## W-O bond breaking by HF(aq) in WO₃ modeled as a WO₂(OH)-OWO₂OH cluster, 3 further explicit waters, etchant at 1 mol/L, a path on which the metal first binds the new group
PBE0-D3(BJ)/SMD//B3LYP-D4 results
remark: this method missed its lab check; includes the metal's uptake of water; the metal may hold too few waters; forms with a further bridge, which can be much lower, were left out
Gibbs energy of the reactant complex relative to the separated reactants (25 °C): -8.7 kJ/mol
Gibbs energy of the first intermediate relative to the separated reactants (with the bond whole and a new group other than water on the metal, 25 °C): -41.0 kJ/mol
Gibbs energy of the second transition state relative to the separated reactants (H transfer, 25 °C): -3.2 kJ/mol
Gibbs energy of the second intermediate relative to the separated reactants (with the bond whole and a new group other than water on the metal, 25 °C): -15.4 kJ/mol
Gibbs energy of the third transition state relative to the separated reactants (W-O breaks, 25 °C): 3.2 kJ/mol

## *AlCl₃ → *AlCl₂ + *Cl on NiAl(100) (Al-terminated)
r²SCAN+rVV10//rev-vdW-DF2 results
remark: the same calculation in rev-vdW-DF2 missed its lab check
activation barrier from the adsorbed reactant: 0.34 eV
energy of the transition state relative to the gas-phase reactant: -2.57 eV

## monoclinic hafnia, Nᵢ–Sn_Hf, charge 0, spin 1/2, about C1 symmetry, nucleus: Sn with 5 O at 2.02 to 2.14 Å and 1 N at 2.09 Å, part of the defect, 2.09 Å from the atom with the most spin
HSE06 results
remark: the isotropic part lacks core polarization
isotropic ¹¹⁹Sn hyperfine coupling a: 234 MHz
axial ¹¹⁹Sn hyperfine coupling b (A∥ = a + 2b): 6.14 MHz

## the reaction RuF5* + AlCl2* → RuF4* + AlCl2F* on Al/Ru-terminated RuAl(110)
harmonic transition-state theory on rev-vdW-DF2 results
remark: this method missed its lab check on barriers
log10 of the forward rate constant in s⁻¹ (200 °C, per site at unit coverages): 8.3
log10 of the forward rate constant in s⁻¹ (300 °C, per site at unit coverages): 8.9
log10 of the forward rate constant in s⁻¹ (400 °C, per site at unit coverages): 9.4
log10 of the backward rate constant in s⁻¹ (300 °C, per site at unit coverages): -5.6

## amorphous InGaZnO₄ surface carrying 6.9 × 10¹⁴ OH/cm², band of the O-H stretch of hydrogen-bonded OH bonded to Ga and In (the higher in wavenumber of 2 such; one mode per cell) at the reacting site before the step O-H* + O-SiH2(NEt2)* → (O)2SiH2* + HNEt2 (earlier: SiH2(NEt2)2 binds at O-H and loses NEt2 as HNEt2), 1.2 nm² cell
PBEsol results
remark: such values missed their lab check in r2SCAN+rVV10; one small patch, and a learned potential made the glass
harmonic wavenumber: 3193 cm-1

## a Ge dangling bond (backed by two Si and one Ge) near the interface of SiO2 on relaxed Si0.5Ge0.5(001), 0.9 Å into the Si0.5Ge0.5 from interface 1, total charge 0, reaction: Ge-H → bare Ge + H in a nearby bond
HSE06 results
remark: one path at one site in one model; the products have a lower arrangement; this method missed its lab check
reverse barrier: 0.32 eV
reaction energy (final less initial state): 1.87 eV

## β-phase Si₃N₄ (0001) surface with areal densities of 6.0 NH₂/nm² and 6.0 NH/nm², band of the antisymmetric N-H stretch of hydrogen-bonded NH2 bonded to Si (one mode per cell) at the reacting site after the step N-H* + RuCp2 → N-Ru(C5H5)* + CpH, 1.5 nm² cell
PBEsol results
remark: the product may have lower forms
mean length of the stretching bonds: 1.025 Å

## bare Ir(111) facet, reaction Ru(EtCp)2 → C14H17Ru* + H* (dissociative adsorption), 1.02 nm² cell
r²SCAN+rVV10 results
remark: not checked against measurements
adsorption energy before reaction (negative if bound): -1.38 eV

## an extra Mn atom in amorphous Si2N2O, charge +1, mean over cells
PBEsol on r²SCAN geometries results
remark: not checked against measurements; a learned potential made the glass; the guest binds to a flaw of the glass in some cells; may be too low, as a lower state was found; a lower path may be missing
barrier to migrate 10 Å from its lowest site: 1.84 eV

## hexagonal tungsten carbide (WC) in P-6m2, Br at a vacancy trap on the W sublattice
r²SCAN results
remark: not checked against measurements; the small cell strains the interstitial, raising its energy
log10 of the vacancies per host atom needed to trap half of the Br (100 °C): -105.6
log10 of the vacancies per host atom needed to trap half of the Br (400 °C): -58.9
log10 of the vacancies per host atom needed to trap half of the Br (800 °C): -37.3

## amorphous In-Ga-Zn-O (In:Ga:Zn = 5:1:3), O atom (bonded to 1 In, 1 Ga and 1 Zn; to 2 In, 1 Ga and 1 Zn without the defect; 2.79 Å from the defect) at interstitial H (charge +1; as a hydroxyl; nearest metals Ga at 2.3 Å, In at 2.5 Å, Ga at 2.8 Å, In at 2.9 Å and Zn at 3.0 Å)
HSE06 on r²SCAN geometries results
remark: such values missed their lab check; a learned potential made the glass; includes a lasting rearrangement of the glass
quadrupole coupling C_Q of ¹⁷O: 4.96 MHz

## hydroxylated monoclinic ZrO₂ (-111) facet with 4.5 μ-OH groups per nm², C atom (bonded to H, 2 C and Ru, and to Zr of the surface) of intact adsorbed Ru(EtCp)2, coverage 0.75 per nm²
PBEsol ΔSCF on r²SCAN+rVV10 geometries results
remark: its lab check passed, but had no case like this
core-level C 1s binding energy (from the vacuum level of the adsorbate-free surface, calibrated to one measured line): 289.27 eV

## tetragonal SrTiO₃(001) (clean, TiO₂-terminated), etch step Br2(g) → Br (on 1 O) + Br (on 1 Ti) (Br2 breaking its Br-Br bond), 1.21 nm² cell
transition-state theory on RPBE//r²SCAN+rVV10 results
remark: not checked against measurements; a lower path may exist
log10 of the rate of crossing the barrier in s⁻¹ (from the gas at 1 Torr, per free site, 25 °C): -5.3
log10 of the rate of crossing the barrier in s⁻¹ (from the gas at 1 Torr, per free site, 250 °C): -2.4
log10 of the rate of crossing the barrier in s⁻¹ (from the gas at 1 Torr, per free site, 600 °C): -0.8
log10 of the rate constant of crossing the barrier in s⁻¹ (from the adsorbed state, 25 °C): 3.1
log10 of the rate constant of crossing the barrier in s⁻¹ (from the adsorbed state, 250 °C): 7.0

## the aqueous cleavage of the Si-O bond of Si(OH)3-OH by HF2⁻, 4 further explicit waters, etchant at 1 mol/L, associative path
LC-ωPBE-D3(BJ)/SMD//B3LYP-D4 results
remark: this method missed its lab check; the change with temperature is unreliable
log10 of the Eyring rate per bond in s⁻¹ (80 °C, 1 mol/L of etchant): 3.1

## Ga vacancy near the Al₂SiO₅/GaN(0001) interface, 6.1 Å into the GaN from interface 1, the Ga face, (0001), of GaN against Al2SiO5, at a site bonded to 4 N
HSE06 results
remark: one site in one model; the defect moves or rebonds away from this site; not converged with the cell's size; this method missed its lab check; includes rebonding
vertical level above valence band of GaN (charge +3 to +2): 2.13 eV
relaxation energy after the vertical transition (charge +3 to +2): 1.15 eV
vertical level above valence band of GaN (charge +2 to +3): 0.04 eV
relaxation energy after the vertical transition (charge +2 to +3): 0.94 eV
mass-weighted displacement ΔQ between the charge states (+3/+2): 5.3 amu^½ Å

## low quartz (silica), Cd_Si defect, charge +2, spin 2, about C2 symmetry, nucleus: Si with 4 O at 1.60 to 1.63 Å, 3.44 Å from the atom with the most spin, mean of 2 alike
PBEsol on HSE06 geometries results
remark: a lower, rearranged state exists; the ground state is unsure; the isotropic part lacks core polarization
isotropic ²⁹Si hyperfine coupling a: 1.34 MHz
axial ²⁹Si hyperfine coupling b (A∥ = a + 2b): -0.14 MHz